Q: What does r²SCAN+SOC give for LiVRhGa [F-43m, no. 216]?
A: The energy separation of the spin-split valence bands is 43 meV and the conduction-band spin splitting Δc is 0.00 meV.

Task: estimate the r2SCAN meta-GGA result for BaAg5 [P6/mmm, no. 191].
Answer: Fermi-level density of states 0.55 per eV per atom

Q: What does r2SCAN meta-GGA give for α-PbAlO(BO3)?
A: The stiffness matrix element C44 is 92.2 GPa, the stiffness matrix element C55 is 78.5 GPa and the stiffness matrix element C66 is 61.6 GPa.

Task: estimate the r2SCAN meta-GGA result for albite (NaAlSi3O8).
Answer: Vzz at the Na nucleus 1.22 ×10²¹ V/m², electric field gradient asymmetry η at the sodium nucleus 0.30, Na quadrupolar coupling magnitude 3.07 MHz, position of the highest-frequency peak in the sodium NQR spectrum 1.56 MHz, Vzz at the Al nucleus -0.81 ×10²¹ V/m² and electric field gradient asymmetry η at the aluminum nucleus 0.79